DFT results

Task: estimate the HSE06 result for ordered W0.5Mo0.5Se0.25Te1.75 [Cm] ((100) in-plane biaxial strain of +2%).
Answer: theoretical smallest direct gap 1.070 eV

Task: estimate the HSE06 result for Pu2SOBr2 [P-4m2].
Answer: volume 24.3 Å³/atom

Q: What does r²SCAN give for Nb3Mo13 [Amm2] (external pressure of 5 GPa)?
A: The density of states within about 0.4 eV of the Fermi level is 0.520 states/eV per atom.

Q: What does r²SCAN give for ordered WAl0.5In0.5S4 [C2/m] (C2/m chemical order, 100% hetero-pairs)?
A: The volume is 20.3 Å³/atom.

Q: What does r²SCAN give for FeV3P4 [Pm] (remark: doubtful)?
A: The energy of formation is -0.74 eV/atom.

Q: What does SevenNet-l3i5 (machine-learned potential) give for ordered FeAl1.5Ga0.5 [Fd-3m]?
A: The volume is 13.6 Å³/atom.

Task: estimate the DSH result for C6H12N2PdS4 [P-1] (-3% biaxial strain in the (100) plane).
Answer: theoretical smallest direct gap 4.943 eV

Task: estimate the LDA result for Cd6Zn [R-3] (remark: doubtful: it relaxed to a cell whose proportions differ from the given one's by over 8%).
Answer: volume 19.1 Å³/atom

Task: estimate the HSE06 result for Pb2MgSe3 [Immm] ((001) in-plane biaxial strain of +3%).
Answer: lattice constant a 4.268 Å, lattice constant b 6.220 Å, lattice constant c 12.46 Å, density 6.784 g/cm³, mean distance to the nearest neighbour 2.890 Å and shortest distance from Se to its first shell of neighbours 2.796 Å

Q: What does PET-OMat-S (machine-learned potential) give for ordered Cd0.625Mg0.375S0.875Te0.125 [Cm]?
A: The energy of formation is -0.88 eV/atom.

Task: estimate the HSE06 result for Ti2SiCrC4 [P3m1].
Answer: largest spin moment on one atom 2.091 μB

Q: What does r²SCAN give for K2OsBr6 [Fm-3m]?
A: The net moment is 0.22 μB/atom.

Q: What does PET-OMat-S (machine-learned potential) give for Ba2Cu4In3Ga [P-4m2]?
A: The volume is 23.7 Å³/atom.

Q: What does PBEsol give for FrCu3S2 [P-3m1]?
A: The hole mass (harmonic mean over directions) is 0.637 m_e, the shear modulus (Hill average) is 9.44 GPa, the Young's modulus (Hill average) is 24.38 GPa, the elastic constant C11 is 37.67 GPa and the elastic constant C12 is 12.25 GPa.

Q: What does HSE06 give for Cd3PbSeTe3 [P3m1]?
A: The mean electron mass is 0.29 m_e.

Task: estimate the PBEsol result for TiZr5N5 [C2/m].
Answer: density of states within about 0.4 eV of the Fermi level 0.413 states/eV per atom